Crystal; Symmetry; Case; Functional; Result
IrThSi3; No. 107; (100) surface, 6.4 Å slab; HSEsol; vacuum work function 4.24 eV
CsCl-type AlIr; -; Bi substitutional on Al, site fraction 1/16; r2SCAN meta-GGA; "lattice constant a 3.030 Å; mean distance between the dopant and its 8 nearest neighbours 2.728 Å; change in average atomic volume 3.678 %"